According to r2SCAN, a neutral platinum-on-yttrium antisite (site 2 of 2) in Y₃TaPt₁₂ in P4/mmm (32-atom simulation cell) has an average outward breathing displacement of the defect's nearest neighbours of -0.041 Å and a largest atomic shift in the host crystal of 0.124 Å.

According to PET-OMat-S (machine-learned potential), Fe8Co2Si in C2/m has an E_f of -0.1 eV per atom.

At the PET-OMat-S (machine-learned potential) level, a cadmium atom occupying a magnesium lattice site in Li₂Mg₂BiAs in P4̄m2 (on 1 of 8 sublattice sites) shows a ΔE_sub of 0.6 eV.

At the HSE06 level, a (100) film of Ag3Sn (about 9 Å thick ({11-20} on the underlying hexagonal axes), with Pd for the outermost Ag) shows an E_vac − EF of 4.5 eV.

At the PET-OMat-S (machine-learned potential) level, CoSn₈ in P6̄2m shows a softest optical mode frequency at q = 0 (negative if unstable) of 39.06 cm^-1.

At the SevenNet-l3i5 (machine-learned potential) level, the Ca₂CuFeO₃S(1 0 0) surface in P4/nmm (7.5 Å slab) shows a specific surface energy of 0.6 J m-2.

According to HSEsol, the (110) surface of TaNbSn in I4mm (12.4 Å film) (remark: doubtful: it includes the strain energy of another functional's geometry) has a specific surface energy of 2.0 J m-2.

According to AM05, a neutral potassium self-interstitial in monoclinic KLuW₂O₈ (24-atom host supercell, chemical potentials taken from the elemental phases) (remark: doubtful: it includes the strain energy of another functional's geometry) has an energy of formation of 2.3 eV.